DFT results

amorphous HfSi, melt-quenched | GGA-PBEsol (remark: a learned potential made the glass) | shortest distance from Hf to the nearest Hf 2.76 Å | shortest distance from Hf to the nearest Si 2.49 Å | shortest distance from Si to the nearest Si 2.24 Å